Simulation summary

solid Cr(py)(CO)3, molecular crystal, space group P21/c, Z = 4 in the primitive cell by rev-vdW-DF2 (remark: this method missed its lab check on differences between like compounds; probably too high, as the crystal has no thermal expansion or disorder) => ΔS_sub(298 K, 1 bar) 209 J/(mol K)